First-principles data

1. Sr3Hf2O7(010) surface (space group Ccce): DFT-r2SCAN ionization potential 4.36 eV